DFT results

Task: estimate the PET-OMAD-S (machine-learned potential) result for Ge₃Sn (P2₁/m).
Answer: formation enthalpy 0.07 eV per atom

Task: estimate the TPSS result for NaLiAl₂O₄ (Pc) (remark: doubtful: it includes the strain energy of another functional's geometry).
Answer: formation enthalpy -2.70 eV per atom

Q: What does SevenNet-l3i5 (machine-learned potential) give for SrZn2CO (P3m1)?
A: The formation enthalpy is -0.47 eV per atom.

Q: What does revPBE give for Mg₂Zn₂Se₃Te (Cm)?
A: The formation enthalpy is -0.86 eV per atom.

Task: estimate the WC result for MoTaN₂ (Pnnm) (remark: doubtful: it includes the strain energy of another functional's geometry).
Answer: formation enthalpy -0.90 eV per atom

Task: estimate the PBE result for V₆Co₇Ge₁₆ (Fm3̄m).
Answer: formation enthalpy -0.01 eV per atom

Task: estimate the PBE result for Li₂TaOsO₆ (R3).
Answer: formation enthalpy -1.98 eV per atom

Q: What does rSCAN give for CuPt-ordered In2AsSb (R3m) (remark: doubtful: it includes the strain energy of another functional's geometry)?
A: The formation enthalpy is -0.28 eV per atom.

Task: estimate the PBE result for V₄AlC₃ MAX phase (P6₃/mmc).
Answer: formation enthalpy -0.58 eV per atom

Experiment gives SiO2 (P41212) a formation enthalpy of -909.5 kJ/mol (α-cristobalite, 298 K).
Task: estimate the PBEsol result for alpha-cristobalite SiO2 (P41212).
Answer: formation enthalpy -2.77 eV per atom

Task: estimate the PBEsol result for Nb₂PtNiSi₂ (P2₁/m).
Answer: formation enthalpy -0.84 eV per atom

Task: estimate the optB88-vdW result for Cd₄PTe₂Br (Pmm2) (remark: doubtful: it includes the strain energy of another functional's geometry).
Answer: formation enthalpy -0.40 eV per atom

Task: estimate the PBEsol result for NbSiC₂ (P6₃mc).
Answer: formation enthalpy 0.13 eV per atom

Q: What does optB88-vdW give for CoNiCu (Fmm2) (remark: doubtful: it includes the strain energy of another functional's geometry)?
A: The formation enthalpy is 0.13 eV per atom.

Q: What does RPBE give for Pd2GeSi (Pmc21) (remark: doubtful: it includes the strain energy of another functional's geometry)?
A: The formation enthalpy is -0.41 eV per atom.

Q: What does MACE-MPA-0 (machine-learned potential) give for SnGe₅ (P3m1)?
A: The formation enthalpy is 0.03 eV per atom.

Q: What does PBEsol give for MgLa2ZrO6 (P21/c)?
A: The formation enthalpy is -3.43 eV per atom.

Q: What does PET-OMat-S (machine-learned potential) give for Mn₂PCl (P3m1) (remark: not the ground state; doubtful: it relaxed to a cell whose proportions differ from the given one's by over 8%)?
A: The formation enthalpy is -0.20 eV per atom.

Q: What does PBE give for Pb2SnTiO6 (Fm-3m)?
A: The formation enthalpy is -1.76 eV per atom.

Q: What does PET-OMAD-S (machine-learned potential) give for MoZrC2 (P3m1)?
A: The formation enthalpy is -0.03 eV per atom.

Task: estimate the r²SCAN result for double perovskite La2CrFeO6 (R-3) (remark: doubtful: it includes the strain energy of another functional's geometry).
Answer: formation enthalpy -3.01 eV per atom

Q: What does PBEsol give for Pt₄S₇Te (R3m)?
A: The formation enthalpy is -0.40 eV per atom.

Q: What does MS2 give for SnGeS₂ (Pmc2₁) (remark: doubtful: it includes the strain energy of another functional's geometry)?
A: The formation enthalpy is -0.37 eV per atom.

Task: estimate the PW91 result for PbMn3V4O12 (Im-3) (remark: doubtful: it includes the strain energy of another functional's geometry).
Answer: formation enthalpy -1.96 eV per atom